Zn3Se2Te (space group Cc), (010) surface, 6.1 Å film
functional: r2SCAN meta-GGA
surface energy: 0.38 J/m2

HfZr2(10-10) (space group P6/mmm), 17.1 Å thick
functional: HISS
remark: doubtful: it includes the strain energy of another functional's geometry
surface energy: 2.29 J/m2